Q: What does PBEsol + non-self-consistent spin-orbit coupling on rescaled r2SCAN geometries give for a freestanding 0.56 nm (10-10) film of palladium silicide (P-62m) (7 atomic layers thick, terminated on each side by Pd 0.34 Å above the next Si plane before relaxation, current in the [1-210] direction at 300 K) (remark: not checked against measurements)?
A: The ballistic conductance per width (Fermi level shifted by -0.2 eV) is 3.35 G₀/nm, the ballistic conductance per width (Fermi level shifted by -0.1 eV) is 2.97 G₀/nm, the ballistic conductance per width (Fermi level shifted by +0.1 eV) is 2.05 G₀/nm and the ballistic conductance per width (Fermi level shifted by +0.2 eV) is 2.07 G₀/nm.

Task: estimate the r2SCAN result for a freestanding 0.57 nm (110) film of copper dialuminide (I4/mcm) (5 atomic planes, both surfaces truncated at the Al plane 1.35 Å above the next Al plane, ordered array of 4.9 H adatoms per nm² on the upper surface, current in the [001] direction at 300 K) (remark: not checked against measurements).
Answer: ballistic conductance per width 5.07 G₀/nm, ballistic conductance per cross-sectional area 0.694 ×10¹⁵ S/m², ratio to the bulk's ballistic conductance per area 0.623, ratio to the bulk's conductivity (at the same constant relaxation time) 0.360 and ratio to the clean film's ballistic conductance (along the same crystal direction) 0.780